First-principles data

Task: estimate the r2SCAN result for V-substituted 4H-SiC (P63mc, 6.25% of Si atoms replaced, dopant density 3.0×10²¹ cm⁻³) (periodic array of neutral dopants, site beside 4 C (quasi-cubic), at the undoped r2SCAN lattice, no spin-orbit coupling) (remark: not checked against measurements).
Answer: V character of the CBM 22 % and conduction-band-edge spin splitting ΔE_c (minority − majority) -0.013 eV